First-principles data

According to r2SCAN+DMFT at 600 K, paramagnetic, vanadium antimonate (VSbO4) (I41md, tetragonal) (double counting: following, kelvin: 600) has a paramagnetic DMFT band gap of 1.2 eV, a largest long-lived local moment along one axis in paramagnetic DMFT of 1.94 μ_B and a largest single-axis instantaneous local moment from dynamical mean-field theory of 2.14 μ_B. In experiments on Fe3Si (Fm-3m), the band gap is 0 eV (metallic, no gap). At the r2SCAN+DMFT at 600 K with a fixed double counting, paramagnetic level, D03 triiron silicide (double counting: fixed, kelvin: 600) shows a paramagnetic DMFT band gap of 0.0 eV.